Within PBEsol on HSE06 geometries, the La_Zr-La_Zr associate in monoclinic ZrO2 (charge -1, spin 1/2, about C1 symmetry, nucleus: Zr with 7 O at 2.07 to 2.20 Å, 2.18 Å from the atom with the most spin) (remark: this charge is never the stable one; the isotropic part lacks core polarization) is found to have a ⁹¹Zr anisotropic hyperfine coupling constant b (A∥ = a + 2b) of -0.41 MHz.
Within HSE06, Sc on Hf's site next to Y on Zr's site in HfZrO4 [Pc] (polar orthorhombic phase, Hf and Zr in alternate (001) planes, charge -1, spin 1/2, about C1 symmetry, nucleus: Zr with 7 O at 1.99 to 2.27 Å, 3.13 Å from the atom with the most spin) (remark: this charge is never the stable one; the isotropic part lacks core polarization) is found to have a ⁹¹Zr anisotropic hyperfine coupling constant b (A∥ = a + 2b) of -0.17 MHz.